## monoclinic ordered Al₁.₅In₀.₅S₂Se in Cm
DFT (r2SCAN) results
remark: doubtful
hole effective mass (harmonic mean over directions): 2.183 m0

## rhombohedral LiMgSeCl in R3m
hybrid DFT (HSE06) results
remark: doubtful
hole effective mass (harmonic mean over directions): 0.633 m0

## Sn3SiO8 in R-3
HLE17 results
remark: doubtful
hole effective mass (harmonic mean over directions): 2.990 m0

## cubic CsKSe in F4̄3m
PBEsol+D3 results
hole effective mass (harmonic mean over directions): 2.156 m0

## monoclinic Co₂SbAsTe₂ in P2₁
r2SCAN+rVV10 results
remark: doubtful
hole effective mass (harmonic mean over directions): 0.339 m0

## rhombohedral YAl₂Ga₂N₅ in R3m
DFT-PBEsol results
hole effective mass (harmonic mean over directions): 0.710 m0

## monoclinic Li₃AgGe₂O₆ in P2₁
DFT-PBEsol results
remark: doubtful
hole effective mass (harmonic mean over directions): 4.116 m0

## cubic ordered Sr₀.₅Ca₀.₅In₂O₄ in F4̄3m
r2SCAN+D3(BJ)-ATM results
remark: doubtful
hole effective mass (harmonic mean over directions): 2.048 m0

## trigonal VBrCl in P3m1
HSE06+D3(BJ) results
remark: not the ground state
hole effective mass (harmonic mean over directions): 2.685 m0
G_Hill: 16.89 GPa
Young's modulus (Voigt–Reuss–Hill average): 42.58 GPa
single-crystal elastic constant C11: 81.85 GPa
single-crystal elastic constant C12: 20.82 GPa
single-crystal elastic constant C13: 13.69 GPa

## tetragonal Cs₂BaCl₄ in I4/mmm
DFT-PBEsol results
remark: doubtful
hole effective mass (harmonic mean over directions): 2.784 m0

## rhombohedral YMgNS in R3̄m
rVV10 results
hole effective mass (harmonic mean over directions): 1.116 m0

## trigonal ScCu₂YO₄ in P3̄m1
r2SCAN+D3(BJ)-ATM results
remark: doubtful
hole effective mass (harmonic mean over directions): 4.678 m0

## monoclinic Na₂PbGeTe₃Se in Cm
DFT-PBEsol results
hole effective mass (harmonic mean over directions): 0.386 m0
G_Hill: 5.95 GPa
Young's modulus (Voigt–Reuss–Hill average): 16.48 GPa
ω_max(Γ) of the simulation cell: 251.2 cm^-1
energy relative to the composition-weighted average of Na₂PbGeSe₄ and Na₂PbGeTe₄ in their Cm forms: -2.122 meV atom⁻¹
VRH Poisson's ratio: 0.385

## tetragonal ordered Ge₀.₃Si₀.₇ in I4̄m2
DFT-PBEsol results
hole effective mass (harmonic mean over directions): 0.185 m0
G_Hill: 58.15 GPa
Young's modulus (Voigt–Reuss–Hill average): 142.4 GPa
single-crystal elastic constant C11: 171.9 GPa
single-crystal elastic constant C12: 30.64 GPa

## trigonal MgPb₂Se₃ in P3̄m1, (0001) plane strained biaxially by +2.4%, remaining dimensions unchanged
DFT (LDA) results
hole effective mass (harmonic mean over directions): 0.164 m0
strain energy: 11.67 meV atom⁻¹
⟨σ_∥⟩ (tension positive): 2.967 GPa

## Sr2ScSbO6 in Fm-3m
DFT-PBEsol results
remark: doubtful
hole effective mass (harmonic mean over directions): 1.124 m0

## Th4N4ClF3 in Cm
r2SCAN+SOC results
remark: doubtful
hole effective mass (harmonic mean over directions): 1.068 m0

## tetragonal Sr₄AsBiO in I4mm
DFT-PBEsol results
remark: doubtful
hole effective mass (harmonic mean over directions): 0.256 m0

## tetragonal Mn₂GeS₄ in I4̄2m
TASK results
remark: doubtful
hole effective mass (harmonic mean over directions): 3.940 m0

## orthorhombic ordered Mg₀.₄Zn₀.₆S₀.₄Te₀.₆ in Imm2
r2SCAN+D3(BJ)-ATM results
hole effective mass (harmonic mean over directions): 0.468 m0

## monoclinic ordered Cs₀.₂₅Rb₀.₂₅K₀.₅I in P2/m
DFT (r2SCAN) results
hole effective mass (harmonic mean over directions): 1.210 m0

## orthorhombic ordered Ga₀.₅Al₀.₅Sb in Pmm2
vdW-DF-cx results
hole effective mass (harmonic mean over directions): 0.094 m0

## orthorhombic CaSO₂ in Aea2
hybrid DFT (HSE06) results
hole effective mass (harmonic mean over directions): 1.377 m0

## rhombohedral Ge₂O₃ in R3̄
rVV10 results
hole effective mass (harmonic mean over directions): 1.003 m0
G_Hill: 26.38 GPa
Young's modulus (Voigt–Reuss–Hill average): 67.12 GPa
single-crystal elastic constant C11: 198.2 GPa
single-crystal elastic constant C12: 66.10 GPa